First-principles data

[LAK] Nb4B2SnSe [P-6m2]: calculated band-gap energy = 0.00 eV
[r²SCAN+rVV10] C4H8N10O8 [P-1], at 3 GPa: calculated band-gap energy = 2.74 eV
[HSE06] VRe7 [P4/mmm]: calculated band-gap energy = 0.00 eV
[r2SCAN] Fe3Al4 [I4/mmm]: calculated band-gap energy = 0.00 eV
[r²SCAN+SOC] Ag5Cu3 [P2/m], +1.6% biaxial strain in the (001) plane: calculated band-gap energy = 0.00 eV
[mBJ] Sr2CoH5 [I4mm], on the lattice of Sr2IrH5: calculated band-gap energy = 0.65 eV
[HSE06] Fe3CoPtNi7 [Pmmm], +1% biaxial strain in the (001) plane: calculated band-gap energy = 0.00 eV
[HSE03] Mg6OsS6O2 [I4/mmm]: calculated band-gap energy = 1.59 eV